[r²SCAN+D3(BJ)] Ag2Se3 (space group R-3m): DOS near E_F (about ±0.2 eV) = 0.457 states/eV per atom
[DFT (LDA)] CuSn2Te3 (space group Immm), +2.4% uniaxial strain along [100]: DOS near E_F (about ±0.2 eV) = 0.425 states/eV per atom
[DFT (LDA)] Mo4AuGeC2 (space group P-6m2): DOS near E_F (about ±0.2 eV) = 0.566 states/eV per atom
[DFT-r2SCAN] CoGe2 (space group P4_2/mnm), +3% biaxial strain in the (001) plane, other dimensions held: DOS near E_F (about ±0.2 eV) = 0.503 states/eV per atom, E_strain = 25.03 meV/atom, mean in-plane stress σ_∥ (positive = tensile) = 7.522 GPa
[DFT-PBEsol] FeTiAs (space group P-62m): DOS near E_F (about ±0.2 eV) = 0.916 states/eV per atom, spin polarisation in the vicinity of the Fermi level = -27.63 %, maximum site-projected spin moment = 2.021 Bohr magnetons, MAE per atom (> 0 for easy axis) = 0.023 meV/atom, uniaxial magnetocrystalline anisotropy constant K_u (positive for easy axis) = 0.267 MJ/m³, orbital magnetic moment of the most magnetic element = 0.062 Bohr magnetons
[DFT-r2SCAN] Y2CuGe6 (space group Amm2), -1% uniaxial strain along [010]: DOS near E_F (about ±0.2 eV) = 0.206 states/eV per atom, E_strain = 0.912 meV/atom, uniaxial stress σ (positive in tension) = -1.460 GPa
[GAM] Ir7Ga3 (space group C2/m): DOS near E_F (about ±0.2 eV) = 1.010 states/eV per atom
[DFT-r2SCAN] In5P2Sb3 (space group Immm), +2.25% shear strain between [100] and [001]: DOS near E_F (about ±0.2 eV) = 0.503 states/eV per atom, E_strain = 1.154 meV/atom, shear stress τ = 0.675 GPa
[MS2] TaNi3 (space group Pm-3m), on the lattice of TaRh3: DOS near E_F (about ±0.2 eV) = 1.453 states/eV per atom, average electron speed at the Fermi level = 1.186 10⁵ m/s, spin polarisation in the vicinity of the Fermi level = 72.25 %, maximum site-projected spin moment = 0.243 Bohr magnetons
[DFT-PBEsol] ScNiCr2O6 (space group R3), -3.6% uniaxial strain along [11-20]: DOS near E_F (about ±0.2 eV) = 0.480 states/eV per atom, spin polarisation in the vicinity of the Fermi level = 99.89 %, maximum site-projected spin moment = 2.420 Bohr magnetons, E_strain = 8.725 meV/atom, uniaxial stress σ (positive in tension) = -7.680 GPa
[HISS] Sc4PdPt2Ga (space group R-3m), +1.5% uniaxial strain along [0001], other dimensions held: DOS near E_F (about ±0.2 eV) = 0.459 states/eV per atom
[DFT-PBEsol] Pd6Cd (space group R-3), on the lattice of Pd6In: DOS near E_F (about ±0.2 eV) = 1.049 states/eV per atom
[optB88-vdW] RePd5 (space group Cmmm), -1.2% biaxial strain in the (001) plane: DOS near E_F (about ±0.2 eV) = 0.961 states/eV per atom
[DFT-r2SCAN] MoAu5 (space group P-62m), +2% biaxial strain in the (0001) plane: DOS near E_F (about ±0.2 eV) = 0.519 states/eV per atom, spin polarisation in the vicinity of the Fermi level = 8.56 %, maximum site-projected spin moment = 1.381 Bohr magnetons, E_strain = 10.47 meV/atom, mean in-plane stress σ_∥ (positive = tensile) = 4.292 GPa
[optPBE-vdW] Co4Rh (space group I4/m): DOS near E_F (about ±0.2 eV) = 1.272 states/eV per atom, spin polarisation in the vicinity of the Fermi level = -66.98 %, maximum site-projected spin moment = 1.739 Bohr magnetons
[TPSS] In2SiO (space group I-42d): DOS near E_F (about ±0.2 eV) = 0.095 states/eV per atom